Calculated properties

At the rev-vdW-DF2//r2SCAN+rVV10 level, the reaction Hf(MeCp)2Me2 → Hf(MeCp)Me2* + MeCp* (Hf(MeCp)2Me2 = dimethylbis(methylcyclopentadienyl)hafnium) at a full inhibitor layer of acetylacetone (enol) (bound by Hacac → C5H7O2* + ½ H2; 2.7 per nm²) on clean (110) facet of W (1.48 nm² cell) (remark: not checked against measurements; from a constrained structure, not a true saddle; the inhibitors move aside, over an unknown barrier) shows a transition-state energy relative to the separated reactants of 6.96 eV and an activation barrier relative to the adsorbed state of 7.55 eV.

According to rev-vdW-DF2//r2SCAN+rVV10, the reaction [C2H3O2]* + MoCp2H2 → H* + [C2H3O2]MoH(C5H5)2 (MoCp2H2 = bis(cyclopentadienyl)dihydridomolybdenum) at a full inhibitor layer of acetic acid (bound by AcOH + NH2* → C2H3O2* + NH3; 4.3 per nm²) on amorphous Si₃N₄, surface groups: 4.3 NH₂/nm² + 4.3 NH/nm² (1.16 nm² cell) (remark: not checked against measurements; its edge-sharing tetrahedra may be unusually reactive; one patch of a glass that a learned potential made; the slab has a lower form) has a transition-state energy relative to the separated reactants of 2.45 eV, an activation barrier relative to the adsorbed state of 3.19 eV, an E(adsorbed products) − E(separated reactants) of 0.78 eV and an energy of the separated products relative to the separated reactants of 1.20 eV.

According to rev-vdW-DF2//r2SCAN+rVV10, the reaction Hf(NEtMe)4 → Hf(NEtMe)3* + NEtMe* (Hf(NEtMe)4 = tetrakis(ethylmethylamido)hafnium) on a-InGaZnO₄ (6.9 OH/nm²) (2.33 nm² cell) (remark: r2SCAN+rVV10 missed its lab check on barriers; a higher saddle may lie on the way; a lower path may exist; one patch of a glass that a learned potential made; the slab has a lower form) has a transition-state energy relative to the separated reactants of -1.00 eV.

At the optB88-vdW//r2SCAN+rVV10 level, the reaction C7H18NSi* + H2O → SiMe3(NEt2) + OH* at a full inhibitor layer of (diethylamino)trimethylsilane (bound by SiMe3(NEt2) → SiC7H18N* + ½ H2; 1.9 per nm²) on clean (0001) facet of Ru (1.57 nm² cell) (remark: r2SCAN+rVV10 missed its lab check on layers' densities and losses) shows a transition-state energy relative to the separated reactants of 0.63 eV and an E(adsorbed products) − E(separated reactants) of -0.62 eV.

At the optB88-vdW//r2SCAN+rVV10 level, the reaction O-[C3H9Si]* + TiCl4 → O-TiCl3* + [C3H9Si]Cl at a full inhibitor layer of (dimethylamino)trimethylsilane (bound by SiMe3(NMe2) + H* → SiC3H9* + C2H7N; 3.4 per nm²), less one molecule per cell, on amorphous TiO2 with 4.1 OH per nm² (1.46 nm² cell) (remark: not checked against measurements; one patch of a glass that a learned potential made) shows a transition-state energy relative to the separated reactants of 0.28 eV, an activation barrier relative to the adsorbed state of 1.21 eV, an E(adsorbed products) − E(separated reactants) of -0.18 eV and an energy of the separated products relative to the separated reactants of 0.14 eV.

According to rev-vdW-DF2//r2SCAN+rVV10, the reaction MoO2Cl2 → MoO2Cl* + Cl* at a full inhibitor layer of aniline (bound by aniline → C6H6N* + ½ H2; 3.9 per nm²), less one molecule per cell, on Mo(110) with a (2×1) array of threefold-coordinated O adatoms at a coverage of 0.5 ML (1.82 nm² cell) (remark: not checked against measurements; a higher saddle may lie on the way; the inhibitors move aside, over an unknown barrier) has a transition-state energy relative to the separated reactants of -0.18 eV, an activation barrier relative to the adsorbed state of 1.43 eV and an inhibitor-induced shift in transition-state energy (inhibited minus uninhibited surface, each at its best site) of 1.52 eV.

According to HSE06-D3(BJ)//r2SCAN+rVV10, the reaction O-H* + HfCl4 → O-HfCl3* + HCl at a full inhibitor layer of (dimethylamino)trimethylsilane (bound by SiMe3(NMe2) + H* → SiC3H9* + C2H7N; 3.1 per nm²) on hydroxylated m-HfO₂(1̄11) (2.3 terminal OH/nm², 2.3 bridging OH/nm²) (1.31 nm² cell) (remark: not checked against measurements; a higher saddle may lie on the way; an unconfirmed saddle) has a transition-state energy relative to the separated reactants of 2.34 eV, an activation barrier relative to the adsorbed state of 2.79 eV and an inhibitor-induced shift in transition-state energy (inhibited minus uninhibited surface, each at its best site) of 5.00 eV.

At the rev-vdW-DF2//r2SCAN+rVV10 level, the reaction O-[C4H12NSi]* + WCl5 → O-WCl4* + [C4H12NSi]Cl at a full inhibitor layer of bis(dimethylamino)dimethylsilane (bound by SiMe2(NMe2)2 + H* → SiC4H12N* + C2H7N; 1.8 per nm²) on amorphous Al2O3 with 7.2 OH per nm² (1.11 nm² cell) (remark: not checked against measurements; from a constrained structure, not a true saddle; one patch of a glass that a learned potential made; the slab has a lower form; the true top may be higher) shows a transition-state energy relative to the separated reactants of -0.37 eV.

At the optB88-vdW//r2SCAN+rVV10 level, the reaction Ru(EtCp)2 → RuC14H17* + H* (Ru(EtCp)2 = bis(ethylcyclopentadienyl)ruthenium) at a full inhibitor layer of butanethiol (bound by BuSH → C4H9S* + H*; 0.7 per nm²) on amorphous SiO₂ dried to 1.4 free OH per nm², with strained Si atoms exposed (1.45 nm² cell) (remark: not checked against measurements; from a constrained structure, not a true saddle; one patch of a glass that a learned potential made; the slab has a lower form) shows a transition-state energy relative to the separated reactants of 0.90 eV and an activation barrier relative to the adsorbed state of 2.04 eV.

According to optB88-vdW//r2SCAN+rVV10, the reaction Ru(EtCp)2 → C14H17Ru* + H* (by C-H scission, on the surface's metal atoms; Ru(EtCp)2 = bis(ethylcyclopentadienyl)ruthenium) at a full inhibitor layer of p-toluidine (bound by toluidine → C7H8N* + ½ H2; 5.6 per nm²), less one molecule per cell, on TiN (100), bare (1.78 nm² cell) (remark: not checked against measurements; from a constrained structure, not a true saddle) has a transition-state energy relative to the separated reactants of 3.42 eV, an activation barrier relative to the adsorbed state of 4.37 eV and an inhibitor-induced shift in transition-state energy (inhibited minus uninhibited surface, each at its best site) of 3.21 eV.

At the r2SCAN+rVV10 level, the reaction [C6H6N]* + CoCp(CO)2 → C5H5* + [C6H6N]Co(CO)2 (CoCp(CO)2 = dicarbonyl(cyclopentadienyl)cobalt) at a full inhibitor layer of aniline (bound by aniline → C6H6N* + ½ H2; 5.4 per nm²), less one molecule per cell, on bare Cu(111) (1.48 nm² cell) (remark: not checked against measurements; a higher saddle may lie on the way; a lower path may exist; an inhibitor lifts off the surface, over an unknown barrier; from a constrained structure, not a true saddle) shows a transition-state energy relative to the separated reactants of 1.98 eV and an activation barrier relative to the adsorbed state of 2.44 eV.

At the optB88-vdW//r2SCAN+rVV10 level, the reaction AlMe3 → C3H8Al* + H* (by C-H scission; AlMe3 = trimethylaluminium) on non-crystalline RuO₂ skin on Ru(0001) carrying 3.8 OH groups per nm² (native oxide of ruthenium, modelled) (1.57 nm² cell) (remark: r2SCAN+rVV10 missed its lab check on barriers; a structure isn't fully relaxed; its electronic state is in doubt; one patch of a glass that a learned potential made; other bonds change too; the reference surface relaxed to a lower form) shows a transition-state energy relative to the separated reactants of -0.96 eV and a largest barrier from any local minimum along the path of 1.74 eV.

At the rev-vdW-DF2//r2SCAN+rVV10 level, the reaction HfCl4 → HfCl3* + Cl* at a full inhibitor layer of (dimethylamino)trimethylsilane (bound by SiMe3(NMe2) → SiC4H12N* + CH3*; 1.1 per nm²) on clean WC(0001) (W-terminated) (0.88 nm² cell) (remark: not checked against measurements) shows a transition-state energy relative to the separated reactants of -1.68 eV, an activation barrier relative to the adsorbed state of 0.09 eV and an E(adsorbed products) − E(separated reactants) of -1.71 eV.

According to optB88-vdW//r2SCAN+rVV10, the reaction Ru(EtCp)2 → C14H17Ru* + H* (by C-H scission; Ru(EtCp)2 = bis(ethylcyclopentadienyl)ruthenium) at a full inhibitor layer of bis(dimethylamino)dimethylsilane (bound by SiMe2(NMe2)2 + H* → SiC4H12N* + C2H7N; 2.0 per nm²), less one molecule per cell, on amorphous MoO₃, OH coverage 4.1 nm⁻² (native MoOx model) (1.46 nm² cell) (remark: not checked against measurements; from a constrained structure, not a true saddle; one patch of a glass that a learned potential made) has a transition-state energy relative to the separated reactants of 0.12 eV and an inhibitor-induced shift in transition-state energy (inhibited minus uninhibited surface, each at its best site) of 0.24 eV.

At the rev-vdW-DF2//r2SCAN+rVV10 level, the reaction O-H* + MoO2Cl2 → O-MoO2Cl* + HCl at a full inhibitor layer of aniline (bound by aniline + OH* → C6H6N* + H2O; 3.6 per nm²), less one molecule per cell, on wz-CoO(0001) with 5.7 bridging OH nm⁻², as a model of the native oxide on cobalt (1.40 nm² cell) (remark: not checked against measurements; the reference layer relaxed to a lower form; this method nearly closes the oxide's gap) shows a transition-state energy relative to the separated reactants of -0.74 eV, an activation barrier relative to the adsorbed state of 1.26 eV, an inhibitor-induced shift in transition-state energy (inhibited minus uninhibited surface, each at its best site) of 0.52 eV, an E(adsorbed products) − E(separated reactants) of -0.95 eV and an energy of the separated products relative to the separated reactants of -0.50 eV.

At the HSE06-D3(BJ)//r2SCAN+rVV10 level, the reaction Zr(NMe2)4 → Zr(NMe2)4* (between the inhibitors; Zr(NMe2)4 = tetrakis(dimethylamido)zirconium) at a full inhibitor layer of butanethiol (bound by BuSH + OH* → C4H9S* + H2O; 3.0 per nm²), less one molecule per cell, on hydroxylated m-ZrO₂(1̄11) surface (4.5 bridging OH/nm²) (1.33 nm² cell) (remark: not checked against measurements; a lower path may exist; the top may be a constrained point on the way into the layer) shows a transition-state energy relative to the separated reactants of -1.11 eV and an activation barrier relative to the adsorbed state of 0.58 eV.

At the rev-vdW-DF2//r2SCAN+rVV10 level, the reaction [C4H9O3P]H* + Ru(EtCp)2 → [C4H9O3P]Ru(EtCp)* + EtCpH (Ru(EtCp)2 = bis(ethylcyclopentadienyl)ruthenium) at a full inhibitor layer of butylphosphonic acid (bound by BuPO3H2 → PC4H10O3* + ½ H2; 5.4 per nm²), less one molecule per cell, on clean (0001) facet of Co (1.47 nm² cell) (remark: not checked against measurements; from a constrained structure, not a true saddle) shows a transition-state energy relative to the separated reactants of 3.80 eV and an activation barrier relative to the adsorbed state of 4.48 eV.